crystal	symmetry	case	method	result
NbScSr₂O₆	#38	under biaxial strain of +3% in the (010) plane	WC	strain energy per atom 19.72 meV per atom; avg. in-plane stress (+ = tension) 7.364 GPa
rock-salt SnSb	Fm-3m	+2% uniaxial strain along [111], other dimensions held	MACE-MPA-0 (machine-learned potential)	strain energy per atom 2.253 meV per atom; uniaxial stress (tension positive) 1.218 GPa
Al₅Cu₃Ag₂	#12	sheared by +4.5% between the [001] and [010] axes	PET-OMAD-S (machine-learned potential)	strain energy per atom 4.978 meV per atom; shear stress 2.349 GPa
Be₂PbGe₂	#129	uniaxial strain ε = +4.5% along [100]	PET-OMAD-S (machine-learned potential)	strain energy per atom 5.714 meV per atom; uniaxial stress (tension positive) 2.418 GPa
CoNiSi2	Pmn21	+2% biaxial strain in the (001) plane	GFN1-xTB (tight binding)	strain energy per atom 7.046 meV per atom; avg. in-plane stress (+ = tension) 3.702 GPa
Ca2NH	P-3m1	+4.5% shear strain between [11-20] and [1-100]	DFT-LDA	strain energy per atom 4.544 meV per atom; shear stress 2.130 GPa
HgZn3Se2Te2	P3m1	+3% biaxial strain in the (0001) plane, other dimensions held	GGA-PBE	strain energy per atom 13.26 meV per atom; avg. in-plane stress (+ = tension) 2.649 GPa
Ni₈PtFe₃	#47	under biaxial strain of +3% in the (100) plane, other dimensions fixed	PET-OMat-S (machine-learned potential)	strain energy per atom 24.63 meV per atom; avg. in-plane stress (+ = tension) 10.77 GPa
ordered Si₀.₂₅Ge₀.₇₅	#156	under biaxial strain of -1.5% in the (0001) plane	MACE-MPA-0 (machine-learned potential)	strain energy per atom 5.695 meV per atom; avg. in-plane stress (+ = tension) -2.760 GPa
Tl₃Br₂I	#187	uniaxial strain ε = +1% along [0001]	GGA-PBEsol	strain energy per atom 0.197 meV per atom; uniaxial stress (tension positive) 0.161 GPa
zinc blende InAs	-	under biaxial strain of -3% in the (001) plane	SevenNet-l3i5+D3(BJ) (machine-learned potential)	strain energy per atom 10.87 meV per atom; avg. in-plane stress (+ = tension) -2.088 GPa
ordered W₀.₅Mo₀.₅O₃	#4	under biaxial strain of -1% in the (001) plane	SevenNet-0 (machine-learned potential)	strain energy per atom 0.999 meV per atom; avg. in-plane stress (+ = tension) -1.044 GPa
Cd3BeS3Se	R3m	+4.5% shear strain between [1-100] and [11-20]	SevenNet-0 (machine-learned potential)	strain energy per atom 3.299 meV per atom; shear stress 0.991 GPa
LaAg2In	Fm-3m	+2.25% biaxial strain in the (110) plane	MACE-MPA-0 (machine-learned potential)	strain energy per atom 5.113 meV per atom; avg. in-plane stress (+ = tension) 1.456 GPa
14H-SiC	-	under biaxial strain of -0.8% in the (0001) plane	MACE-MPA-0 (machine-learned potential)	strain energy per atom 2.432 meV per atom; avg. in-plane stress (+ = tension) -4.661 GPa
Nb₂NaKO₆	#160	sheared by +2.4% between the [0001] and [11̄00] axes	MACE-MPA-0 (machine-learned potential)	strain energy per atom 0.107 meV per atom; shear stress 0.220 GPa